We ran DFT-PBE on Ti<sub>3</sub>HfCP<sub>3</sub> in #160 and found that its a is 3.423 angstrom, its cell length c is 34.83 angstrom, its crystal density is 6.019 g/cc, its mean nearest-neighbour distance is 2.406 angstrom, its shortest P–neighbor distance in the first coordination shell is 2.445 angstrom and its maximum distance from P to its first-shell neighbors is 2.584 angstrom.
We ran PET-OMat-S (machine-learned potential) on CrAl<sub>5</sub> in #167 (remark: without LO-TO splitting) and found that its maximum zone-center phonon frequency (no LO-TO splitting) is 401 cm^-1.
When ordered RuGe<sub>0.25</sub>Si<sub>0.75</sub> in #146 is calculated with DFT-r2SCAN, the cell volume per atom is 13 Å³ per atom.
When HfSnO<sub>4</sub> in #166 (at p = 7.5 GPa) is calculated with WC, the calculated energy gap is 2.6 eV.